Computed values

Mg<sub>4</sub>ZrSnO<sub>8</sub> [P2/m] by PBEsol (remark: without LO-TO splitting) -> highest phonon wavenumber at q = 0 (without LO–TO splitting) 702 cm^-1